1. η-AuSn4 [Ccce, no. 68], relaxed from Aea2: LAK (remark: doubtful: it includes the strain energy of another functional's geometry) relative energy E_rel (reference: Ccce structure) 0.070 meV atom⁻¹